PET-MAD-S 1.6 (machine-learned potential) predicts that C2GeSi9 (space group P3m1) has a polycrystalline shear modulus in the Voigt-Reuss-Hill approximation of 64.47 GPa, a polycrystalline Young's modulus (Hill) of 159.9 GPa, a stiffness matrix element C11 of 175.1 GPa, a stiffness matrix element C12 of 53.82 GPa, a stiffness matrix element C13 of 52.92 GPa and a stiffness matrix element C33 of 268.2 GPa.
MACE-MPA-0 (machine-learned potential) predicts that NaCaLaBr6 (space group P3) has a polycrystalline shear modulus in the Voigt-Reuss-Hill approximation of 11.94 GPa, a polycrystalline Young's modulus (Hill) of 31.76 GPa, a stiffness matrix element C11 of 43.65 GPa, a stiffness matrix element C12 of 21.04 GPa, a stiffness matrix element C13 of 27.40 GPa and a stiffness matrix element C33 of 41.12 GPa.
PET-OMat-S (machine-learned potential) gives Hf6ZnAg5 (space group Cmm2) a polycrystalline shear modulus in the Voigt-Reuss-Hill approximation of 54.44 GPa, a polycrystalline Young's modulus (Hill) of 140.5 GPa, an isotropic Poisson ratio (VRH) of 0.290, a longitudinal wave velocity of the polycrystalline aggregate of 3.931 km/s, an isotropic aggregate VS of 2.137 km/s and a Debye temperature derived from elastic moduli of 263.9 K.
SevenNet-0 (machine-learned potential) gives ZrZnGa intermetallic (space group C2/m) a polycrystalline shear modulus in the Voigt-Reuss-Hill approximation of 22.92 GPa, a polycrystalline Young's modulus (Hill) of 63.92 GPa, an isotropic Poisson ratio (VRH) of 0.394, a longitudinal wave velocity of the polycrystalline aggregate of 4.283 km/s, an isotropic aggregate VS of 1.790 km/s and a Debye temperature derived from elastic moduli of 232.1 K.
PET-OMAD-S (machine-learned potential) gives B2 ScZn a polycrystalline shear modulus in the Voigt-Reuss-Hill approximation of 41.21 GPa, a polycrystalline Young's modulus (Hill) of 104.5 GPa, a stiffness matrix element C11 of 103.5 GPa, a stiffness matrix element C12 of 60.57 GPa, a stiffness matrix element C44 of 63.71 GPa and an isotropic Poisson ratio (VRH) of 0.267.
HSE06 gives Cu3SbS4 (space group P-43m) a polycrystalline shear modulus in the Voigt-Reuss-Hill approximation of 30.33 GPa, a polycrystalline Young's modulus (Hill) of 79.59 GPa, a stiffness matrix element C11 of 95.12 GPa, a stiffness matrix element C12 of 58.40 GPa, a stiffness matrix element C44 of 42.45 GPa and an isotropic Poisson ratio (VRH) of 0.312.
PET-OMat-S (machine-learned potential) predicts that the scandium sulfide Sc3S2 (space group R-3m) has a polycrystalline shear modulus in the Voigt-Reuss-Hill approximation of 44.04 GPa, a polycrystalline Young's modulus (Hill) of 112.2 GPa, a stiffness matrix element C11 of 143.8 GPa, a stiffness matrix element C12 of 39.38 GPa, a stiffness matrix element C13 of 57.62 GPa and a stiffness matrix element C33 of 147.7 GPa.
SevenNet-l3i5 (machine-learned potential) predicts that Ge4Se2STe (space group Cmmm) has a polycrystalline shear modulus in the Voigt-Reuss-Hill approximation of 31.43 GPa, a polycrystalline Young's modulus (Hill) of 78.22 GPa, an isotropic Poisson ratio (VRH) of 0.244, a longitudinal wave velocity of the polycrystalline aggregate of 4.128 km/s, an isotropic aggregate VS of 2.401 km/s and a Debye temperature derived from elastic moduli of 278.3 K.
SevenNet-l3i5 (machine-learned potential) gives the magnesium mercury oxide Mg5HgO6 (space group C2/m) a polycrystalline shear modulus in the Voigt-Reuss-Hill approximation of 67.67 GPa, a polycrystalline Young's modulus (Hill) of 176.1 GPa, an isotropic Poisson ratio (VRH) of 0.301, a longitudinal wave velocity of the polycrystalline aggregate of 6.633 km/s, an isotropic aggregate VS of 3.537 km/s and a Debye temperature derived from elastic moduli of 533.9 K.
PET-OMat-S+D3(BJ) (machine-learned potential) gives the cadmium mercury zinc telluride CdHg2Zn3Te6 (space group Pmm2) a polycrystalline shear modulus in the Voigt-Reuss-Hill approximation of 16.27 GPa, a polycrystalline Young's modulus (Hill) of 43.40 GPa, an isotropic Poisson ratio (VRH) of 0.334, a longitudinal wave velocity of the polycrystalline aggregate of 3.168 km/s, an isotropic aggregate VS of 1.583 km/s and a Debye temperature derived from elastic moduli of 167.5 K.
PET-MAD-S 1.6 (machine-learned potential) predicts that NaSbTe2 (space group R3m) has a polycrystalline shear modulus in the Voigt-Reuss-Hill approximation of 11.63 GPa, a polycrystalline Young's modulus (Hill) of 30.57 GPa, a stiffness matrix element C11 of 48.70 GPa, a stiffness matrix element C12 of 16.43 GPa, a stiffness matrix element C13 of 15.79 GPa and a stiffness matrix element C33 of 54.23 GPa.
PET-OMAD-S (machine-learned potential) predicts that AlHF2 (space group C2/c) has a polycrystalline shear modulus in the Voigt-Reuss-Hill approximation of 55.34 GPa, a polycrystalline Young's modulus (Hill) of 121.5 GPa, a frequency of the highest optical mode at Γ in the computed cell of 1916 cm-1, a mixing energy relative to AlH3 and AlF3 in the R-3c structure of 27.25 meV atom⁻¹, an isotropic Poisson ratio (VRH) of 0.098 and a longitudinal wave velocity of the polycrystalline aggregate of 6.945 km/s.